Computed values

* Te3Tm2 [Fddd]: r2SCAN shear modulus 25 GPa, Young's modulus 60 GPa
* CdClCuS(001) slab [Pmmn]: r2SCAN+rVV10 (remark: the crystal distorts in a learned potential) semilocal ionisation energy 5.45 eV, semilocal electron affinity 5.11 eV